Relaxed structures from a DFT study of interstitial H at the Cd core of the 30° Shockley partial in CdTe (F-43m)

They can include metastable forms and reference structures, such as a clean host or a free molecule. Learned potentials proposed many of the starting structures, and made any amorphous part.

The defect in the perfect supercell (Cd288HTe288, charge -1), relaxed in r2SCAN:
577
Lattice="24.0947 -22.7167 0 24.0947 22.7167 0 0 0 18.5481" pbc="T T T"
Te 24.092 -19.878 0.002
Cd 26.77 -18.936 0.002
Te 18.738 -16.088 0.001
Te 26.765 -16.095 0.002
Cd 29.44 -15.157 0.005
Cd 21.414 -15.144 0.002
Te 13.384 -12.302 0.001
Te 21.412 -12.306 0.001
Te 29.436 -12.314 0.004
Cd 16.061 -11.357 0.001
Cd 24.087 -11.36 0.002
Cd 32.108 -11.383 0.025
Te 16.061 -8.518 0.001
Te 24.086 -8.521 0.003
Te 32.077 -8.534 0.015
Cd 10.709 -7.572 0.001
Cd 18.737 -7.573 0.003
Cd 26.757 -7.572 0.008
Te 10.709 -4.733 0.001
Te 18.74 -4.734 0.002
Te 26.763 -4.734 0.006
Te 34.801 -4.683 0.014
Te 42.844 -4.73 0.003
Cd 5.357 -3.787 0.001
Cd 13.386 -3.789 0.002
Cd 21.415 -3.787 0.003
Cd 29.427 -3.771 0.025
Cd 37.496 -3.762 0.025
Te 5.354 -0.948 0.001
Te 13.387 -0.949 0.001
Te 21.418 -0.948 0.002
Te 29.447 -0.938 0.006
Te 37.483 -0.932 0.004
Te 45.514 -0.944 0.001
Cd 0.004 0 0.001
Cd 8.032 -0.006 0.002
Cd 16.065 -0.008 0.001
Cd 24.093 0 0.004
Cd 32.12 0.014 0.008
Cd 40.165 0.013 0.004
Te 8.03 2.835 0.002
Te 16.067 2.833 0.001
Te 24.097 2.838 0.002
Te 32.126 2.849 0.003
Te 40.157 2.848 0.002
Cd 10.708 3.771 0.002
Cd 18.744 3.779 0.002
Cd 26.772 3.788 0.003
Cd 34.803 3.795 0.002
Cd 42.836 3.791 0.002
Te 10.71 6.615 0.003
Te 18.746 6.62 0.001
Te 26.774 6.626 0.001
Te 34.803 6.631 0.001
Cd 13.398 7.524 0.016
Cd 21.424 7.567 0
Cd 29.45 7.576 0.002
Cd 37.48 7.577 0.001
Te 13.394 10.373 0.008
Te 21.424 10.408 0.001
Te 29.45 10.414 0.001
Cd 24.102 11.357 0.001
Cd 32.127 11.361 0.001
Te 16.102 14.202 0.007
Te 24.102 14.196 0.001
Te 32.127 14.199 0.001
Cd 18.789 15.149 0.016
Cd 26.779 15.145 0
Te 26.774 17.984 0.001
Cd 21.43 18.936 0.002
Cd 34.673 -7.482 0.151
Cd 22.755 -18.931 2.32
Te 22.751 -16.092 2.32
Te 30.784 -16.096 2.321
Cd 17.4 -15.141 2.32
Cd 25.427 -15.149 2.321
Te 17.398 -12.303 2.32
Te 25.424 -12.309 2.321
Te 33.463 -12.315 2.326
Cd 12.046 -11.356 2.319
Cd 20.074 -11.358 2.32
Cd 28.097 -11.364 2.326
Te 12.047 -8.518 2.319
Te 20.075 -8.52 2.321
Te 28.093 -8.524 2.327
Te 36.135 -8.515 2.349
Cd 14.723 -7.572 2.32
Cd 22.75 -7.573 2.323
Cd 38.822 -7.562 2.315
Te 6.694 -4.733 2.319
Te 14.725 -4.734 2.32
Te 22.753 -4.734 2.322
Te 30.784 -4.731 2.328
Te 38.827 -4.728 2.326
Cd 9.371 -3.788 2.32
Cd 17.401 -3.789 2.321
Cd 25.425 -3.785 2.327
Cd 41.511 -3.778 2.322
Te 1.34 -0.946 2.32
Te 9.37 -0.949 2.32
Te 17.403 -0.95 2.32
Te 25.433 -0.947 2.322
Te 33.463 -0.929 2.326
Te 41.499 -0.942 2.32
Cd 4.017 -0.002 2.32
Cd 12.048 -0.007 2.32
Cd 20.079 -0.003 2.321
Cd 28.106 0.006 2.327
Cd 36.142 0.014 2.326
Cd 44.178 0.004 2.32
Te 4.014 2.838 2.32
Te 12.049 2.834 2.32
Te 20.082 2.836 2.32
Te 28.111 2.842 2.322
Te 36.142 2.849 2.321
Te 44.172 2.841 2.32
Cd 6.691 3.778 2.32
Cd 14.729 3.765 2.323
Cd 22.759 3.784 2.32
Cd 30.786 3.792 2.323
Cd 38.82 3.794 2.321
Te 14.737 6.607 2.331
Te 22.76 6.623 2.319
Te 30.788 6.629 2.32
Te 38.818 6.631 2.32
Cd 9.367 7.555 2.322
Cd 17.41 7.568 2.317
Cd 25.437 7.571 2.32
Cd 33.464 7.577 2.319
Te 17.403 10.411 2.313
Te 25.437 10.41 2.319
Te 33.465 10.415 2.319
Cd 12.038 11.351 2.315
Cd 20.086 11.351 2.317
Cd 28.113 11.36 2.319
Te 20.1 14.192 2.331
Te 28.114 14.199 2.319
Cd 22.777 15.146 2.322
Cd 30.791 15.145 2.319
Te 22.761 17.984 2.32
Cd 25.439 18.932 2.32
Cd 30.756 -7.567 2.352
Cd 33.449 -3.759 2.351
Te 24.093 -19.878 4.638
Cd 26.77 -18.934 4.638
Te 18.737 -16.09 4.638
Te 26.768 -16.094 4.638
Cd 29.443 -15.152 4.639
Cd 21.414 -15.145 4.638
Te 13.384 -12.302 4.638
Te 21.412 -12.306 4.638
Te 29.443 -12.31 4.639
Cd 16.06 -11.357 4.638
Cd 24.086 -11.36 4.639
Cd 32.115 -11.363 4.641
Te 16.06 -8.519 4.638
Te 24.088 -8.521 4.642
Cd 10.71 -7.572 4.638
Cd 18.736 -7.573 4.638
Cd 26.76 -7.571 4.648
Te 10.709 -4.733 4.638
Te 18.74 -4.735 4.639
Te 26.77 -4.734 4.643
Te 42.84 -4.733 4.638
Cd 5.358 -3.786 4.638
Cd 13.386 -3.789 4.638
Cd 21.415 -3.787 4.641
Cd 29.442 -3.782 4.649
Cd 37.48 -3.775 4.641
Te 5.355 -0.947 4.638
Te 13.387 -0.95 4.638
Te 21.418 -0.949 4.639
Te 29.448 -0.945 4.643
Te 37.482 -0.94 4.639
Te 45.514 -0.946 4.638
Cd 0.003 0 4.638
Cd 8.033 -0.004 4.638
Cd 16.065 -0.009 4.639
Cd 24.093 0 4.64
Cd 32.121 0.01 4.648
Cd 40.161 0.007 4.639
Te 8.032 2.837 4.638
Te 16.069 2.831 4.641
Te 24.097 2.838 4.638
Te 32.125 2.846 4.642
Te 40.157 2.843 4.638
Cd 10.709 3.777 4.638
Cd 18.744 3.782 4.637
Cd 26.772 3.787 4.641
Cd 34.801 3.795 4.639
Cd 42.835 3.789 4.638
Te 10.71 6.62 4.638
Te 18.746 6.623 4.636
Te 26.774 6.625 4.638
Te 34.802 6.631 4.638
Cd 13.386 7.564 4.637
Cd 21.424 7.568 4.638
Cd 29.449 7.576 4.638
Cd 37.479 7.577 4.638
Te 13.39 10.408 4.625
Te 21.422 10.407 4.635
Te 29.451 10.414 4.637
Cd 16.069 11.354 4.634
Cd 24.1 11.357 4.636
Cd 32.127 11.361 4.638
Te 16.067 14.195 4.625
Te 24.105 14.196 4.641
Te 32.128 14.199 4.637
Cd 18.748 15.147 4.637
Cd 26.781 15.146 4.639
Te 26.775 17.984 4.638
Cd 21.425 18.933 4.638
Te 32.122 -8.522 4.65
Cd 34.791 -7.564 4.67
Te 34.804 -4.728 4.65
Cd 38.834 -7.566 6.943
Te 17.407 10.408 6.95
Cd 12.046 11.341 6.943
Cd 22.755 -18.931 6.956
Te 22.752 -16.092 6.956
Te 30.785 -16.096 6.956
Cd 17.399 -15.142 6.956
Cd 25.428 -15.148 6.956
Te 17.398 -12.304 6.956
Te 25.426 -12.308 6.956
Te 33.464 -12.312 6.952
Cd 12.046 -11.356 6.956
Cd 20.073 -11.359 6.956
Cd 28.098 -11.362 6.954
Te 12.046 -8.517 6.956
Te 20.073 -8.52 6.957
Te 28.109 -8.522 6.961
Te 36.159 -8.532 6.955
Cd 14.723 -7.573 6.957
Cd 22.746 -7.572 6.958
Cd 30.782 -7.571 6.97
Te 6.695 -4.732 6.956
Te 14.724 -4.734 6.957
Te 22.756 -4.734 6.959
Te 30.788 -4.734 6.965
Te 38.825 -4.731 6.952
Cd 9.372 -3.787 6.956
Cd 17.401 -3.791 6.957
Cd 25.43 -3.784 6.961
Cd 33.461 -3.781 6.969
Cd 41.505 -3.779 6.954
Te 17.404 -0.952 6.957
Te 1.339 -0.947 6.956
Te 9.371 -0.948 6.956
Te 25.432 -0.947 6.959
Te 33.466 -0.945 6.961
Te 41.499 -0.943 6.955
Cd 4.017 -0.003 6.956
Cd 12.049 -0.007 6.956
Cd 20.079 -0.003 6.956
Cd 28.106 0.001 6.961
Cd 36.14 0.012 6.954
Cd 44.178 0.003 6.956
Te 4.014 2.837 6.956
Te 12.05 2.834 6.955
Te 20.082 2.837 6.955
Te 28.111 2.839 6.959
Te 36.141 2.847 6.956
Te 44.173 2.841 6.956
Cd 6.691 3.778 6.956
Cd 14.727 3.778 6.955
Cd 22.758 3.783 6.956
Cd 30.784 3.795 6.957
Cd 38.819 3.792 6.956
Te 14.729 6.621 6.952
Te 22.761 6.622 6.955
Te 30.787 6.631 6.957
Te 38.817 6.629 6.956
Cd 9.366 7.56 6.954
Cd 17.407 7.565 6.953
Cd 25.437 7.572 6.956
Cd 33.464 7.578 6.956
Te 25.437 10.411 6.954
Te 33.464 10.415 6.956
Cd 20.087 11.355 6.952
Cd 28.114 11.36 6.956
Te 20.085 14.195 6.952
Te 28.116 14.198 6.956
Cd 22.764 15.145 6.954
Cd 30.793 15.146 6.956
Te 22.761 17.983 6.955
Cd 25.439 18.931 6.955
Cd 34.812 -7.579 9.246
Te 24.093 -19.878 9.275
Cd 26.77 -18.934 9.274
Te 18.737 -16.09 9.274
Te 26.768 -16.094 9.275
Cd 29.444 -15.154 9.272
Cd 21.414 -15.145 9.274
Te 13.384 -12.302 9.275
Te 21.412 -12.306 9.275
Te 29.441 -12.311 9.272
Cd 16.06 -11.357 9.275
Cd 24.086 -11.361 9.273
Cd 32.109 -11.36 9.253
Te 16.06 -8.519 9.275
Te 24.085 -8.521 9.275
Te 32.132 -8.52 9.292
Cd 10.71 -7.572 9.275
Cd 18.735 -7.573 9.276
Cd 26.755 -7.569 9.267
Te 10.709 -4.733 9.275
Te 18.739 -4.735 9.276
Te 26.773 -4.732 9.28
Te 34.805 -4.739 9.291
Te 42.844 -4.733 9.269
Cd 5.357 -3.787 9.274
Cd 13.386 -3.789 9.275
Cd 21.413 -3.787 9.275
Cd 29.447 -3.785 9.281
Cd 37.476 -3.77 9.253
Te 5.355 -0.948 9.275
Te 13.387 -0.949 9.275
Te 21.417 -0.948 9.275
Te 29.448 -0.948 9.28
Te 37.482 -0.938 9.272
Te 45.514 -0.946 9.274
Cd 0.003 0 9.274
Cd 8.032 -0.005 9.275
Cd 16.065 -0.008 9.274
Cd 24.092 0.001 9.276
Cd 32.116 0.015 9.266
Cd 40.163 0.008 9.272
Te 8.031 2.836 9.275
Te 16.068 2.833 9.271
Te 24.096 2.839 9.276
Te 32.125 2.849 9.275
Te 40.157 2.844 9.274
Cd 10.71 3.773 9.272
Cd 18.744 3.779 9.273
Cd 26.771 3.789 9.275
Cd 34.802 3.795 9.273
Cd 42.835 3.789 9.274
Te 10.712 6.616 9.269
Te 18.747 6.62 9.269
Te 26.774 6.627 9.275
Te 34.802 6.632 9.275
Cd 13.39 7.557 9.269
Cd 21.424 7.567 9.272
Cd 29.449 7.577 9.275
Cd 37.479 7.577 9.274
Te 13.394 10.403 9.261
Te 21.424 10.407 9.269
Te 29.45 10.414 9.275
Cd 16.074 11.35 9.268
Cd 24.102 11.357 9.273
Cd 32.127 11.361 9.275
Te 16.074 14.192 9.26
Te 24.102 14.196 9.27
Te 32.128 14.199 9.275
Cd 18.756 15.145 9.269
Cd 26.779 15.146 9.273
Te 26.775 17.984 9.274
Cd 21.429 18.933 9.272
Cd 22.756 -18.931 11.593
Te 22.751 -16.092 11.593
Te 30.78 -16.099 11.593
Cd 25.427 -15.15 11.592
Cd 17.401 -15.141 11.593
Te 17.398 -12.303 11.594
Te 25.423 -12.31 11.593
Te 33.451 -12.33 11.57
Cd 12.046 -11.356 11.593
Cd 20.074 -11.359 11.593
Cd 28.096 -11.37 11.586
Te 36.195 -8.557 11.564
Te 12.047 -8.517 11.594
Te 20.074 -8.52 11.594
Te 28.083 -8.527 11.593
Cd 14.723 -7.572 11.594
Cd 22.747 -7.572 11.593
Cd 30.739 -7.58 11.585
Cd 38.873 -7.533 11.572
Te 6.694 -4.733 11.593
Te 14.724 -4.734 11.594
Te 22.751 -4.734 11.594
Te 30.796 -4.739 11.603
Te 38.836 -4.712 11.57
Cd 9.371 -3.789 11.593
Cd 17.401 -3.789 11.594
Cd 25.423 -3.783 11.592
Cd 41.527 -3.77 11.587
Cd 33.454 -3.737 11.583
Te 1.339 -0.947 11.593
Te 9.37 -0.949 11.593
Te 17.403 -0.949 11.593
Te 25.431 -0.946 11.595
Te 33.463 -0.917 11.593
Te 41.5 -0.938 11.593
Cd 4.017 -0.004 11.593
Cd 12.048 -0.007 11.593
Cd 20.079 -0.003 11.594
Cd 28.104 0.008 11.592
Cd 36.147 0.018 11.586
Cd 44.181 0.006 11.592
Te 4.013 2.836 11.593
Te 12.049 2.834 11.592
Te 20.082 2.837 11.592
Te 28.11 2.844 11.594
Te 44.172 2.843 11.593
Te 36.142 2.851 11.593
Cd 6.69 3.775 11.593
Cd 14.729 3.768 11.589
Cd 22.758 3.784 11.594
Cd 30.785 3.794 11.593
Cd 38.821 3.795 11.592
Te 14.734 6.61 11.583
Te 22.76 6.624 11.592
Te 30.788 6.631 11.594
Te 38.818 6.631 11.593
Cd 9.365 7.536 11.587
Cd 17.412 7.559 11.588
Cd 25.436 7.572 11.593
Cd 33.464 7.578 11.593
Te 17.414 10.402 11.583
Te 25.437 10.411 11.592
Te 33.464 10.415 11.594
Cd 12.027 11.293 11.573
Cd 20.094 11.352 11.588
Cd 28.113 11.36 11.593
Te 20.096 14.193 11.582
Te 28.113 14.199 11.593
Cd 22.774 15.146 11.589
Cd 30.79 15.145 11.593
Te 22.761 17.984 11.592
Cd 25.439 18.931 11.593
Cd 34.474 -7.338 13.35
Te 24.092 -19.878 13.912
Cd 26.769 -18.936 13.911
Te 18.737 -16.088 13.912
Te 26.764 -16.095 13.912
Cd 29.439 -15.157 13.91
Cd 21.414 -15.144 13.912
Te 13.384 -12.302 13.912
Te 21.412 -12.306 13.912
Te 29.433 -12.312 13.911
Cd 16.061 -11.357 13.912
Cd 24.086 -11.36 13.912
Cd 32.117 -11.422 13.884
Te 32.065 -8.556 13.94
Te 16.061 -8.518 13.912
Te 24.083 -8.521 13.914
Cd 10.709 -7.572 13.912
Cd 18.736 -7.573 13.913
Cd 26.751 -7.568 13.914
Te 10.709 -4.733 13.912
Te 18.739 -4.734 13.913
Te 26.762 -4.731 13.913
Te 34.816 -4.66 13.938
Te 42.843 -4.731 13.911
Cd 5.357 -3.788 13.912
Cd 13.386 -3.789 13.912
Cd 21.414 -3.786 13.913
Cd 29.427 -3.771 13.897
Cd 37.537 -3.756 13.884
Te 5.354 -0.948 13.912
Te 13.387 -0.949 13.912
Te 21.418 -0.948 13.913
Te 29.445 -0.939 13.913
Te 37.481 -0.929 13.91
Te 45.514 -0.945 13.911
Cd 0.004 0 13.911
Cd 8.032 -0.006 13.912
Cd 16.065 -0.007 13.912
Cd 24.092 0.001 13.913
Cd 32.115 0.018 13.915
Cd 40.165 0.014 13.91
Te 8.03 2.835 13.911
Te 16.067 2.833 13.911
Te 24.096 2.839 13.912
Te 40.157 2.848 13.912
Te 32.125 2.851 13.914
Cd 10.709 3.771 13.911
Cd 18.744 3.779 13.911
Cd 26.771 3.789 13.913
Cd 34.803 3.795 13.912
Cd 42.837 3.791 13.911
Te 10.709 6.616 13.911
Te 18.746 6.62 13.909
Te 26.774 6.627 13.912
Te 34.803 6.632 13.912
Cd 13.395 7.528 13.902
Cd 21.424 7.567 13.911
Cd 29.449 7.576 13.912
Cd 37.48 7.577 13.912
Te 13.413 10.381 13.874
Te 21.424 10.408 13.909
Te 29.45 10.414 13.912
Cd 16.098 11.333 13.91
Cd 24.103 11.357 13.911
Cd 32.127 11.361 13.912
Te 16.101 14.181 13.873
Te 24.101 14.197 13.91
Te 32.127 14.199 13.912
Cd 18.785 15.149 13.902
Cd 26.779 15.145 13.911
Te 26.774 17.984 13.911
Cd 21.43 18.935 13.911
Cd 22.758 -18.929 16.231
Te 22.752 -16.09 16.231
Te 30.774 -16.105 16.231
Cd 17.4 -15.141 16.231
Cd 25.428 -15.148 16.231
Te 17.398 -12.303 16.231
Te 25.426 -12.307 16.231
Te 33.422 -12.335 16.232
Cd 12.046 -11.356 16.23
Cd 20.074 -11.358 16.231
Cd 28.099 -11.366 16.235
Te 12.047 -8.517 16.23
Te 20.073 -8.52 16.232
Te 28.093 -8.524 16.231
Cd 14.723 -7.572 16.231
Cd 22.747 -7.572 16.233
Cd 39.023 -7.482 16.193
Te 6.694 -4.733 16.23
Te 14.725 -4.733 16.231
Te 22.753 -4.733 16.232
Te 30.758 -4.712 16.235
Te 38.831 -4.684 16.232
Cd 9.371 -3.788 16.231
Cd 17.401 -3.789 16.232
Cd 25.425 -3.782 16.235
Cd 41.531 -3.76 16.232
Te 17.404 -0.95 16.231
Te 1.338 -0.948 16.23
Te 9.371 -0.949 16.231
Te 25.431 -0.945 16.232
Te 33.463 -0.928 16.232
Te 41.502 -0.93 16.231
Cd 4.016 -0.006 16.23
Cd 12.048 -0.007 16.231
Cd 20.079 -0.003 16.232
Cd 28.104 0.006 16.235
Cd 36.145 0.014 16.235
Cd 44.185 0.01 16.23
Te 4.01 2.834 16.231
Te 12.049 2.834 16.231
Te 20.082 2.837 16.23
Te 28.111 2.842 16.232
Te 36.142 2.848 16.231
Te 44.174 2.846 16.231
Cd 6.688 3.769 16.23
Cd 14.728 3.771 16.23
Cd 22.758 3.783 16.231
Cd 30.785 3.795 16.233
Cd 38.82 3.794 16.231
Te 14.73 6.614 16.231
Te 22.76 6.623 16.23
Te 30.788 6.631 16.231
Te 38.817 6.631 16.231
Cd 9.357 7.528 16.232
Cd 17.41 7.556 16.229
Cd 25.437 7.572 16.231
Cd 33.464 7.578 16.231
Te 17.416 10.401 16.231
Te 25.436 10.411 16.23
Te 33.464 10.415 16.23
Cd 12.029 11.136 16.194
Cd 20.097 11.355 16.229
Cd 28.113 11.36 16.23
Te 20.09 14.196 16.231
Te 28.114 14.198 16.23
Cd 22.771 15.145 16.229
Cd 30.791 15.145 16.23
Te 22.76 17.983 16.23
Cd 25.439 18.93 16.23
Cd 30.741 -7.532 16.268
Cd 33.411 -3.755 16.268
Te 36.292 -8.627 16.485
H 37.079 -9.177 17.843
Cd 16.073 11.351 18.538
